Calculations on a neutral Se vacancy (next to 1 Ga and 1 In) in InGaSe3 (Cc) (30-atom cell) with hybrid DFT (HSE06) yield an average outward movement of the atoms coordinating the defect site of -0.414 angstrom and a displacement d_max of the most displaced host atom of 0.630 angstrom.

With DFT (r2SCAN), we obtain for YNi4Ga2Al(11-20) surface (R-3m) (4.0 Å slab) a surface energy of 1.68 J/m².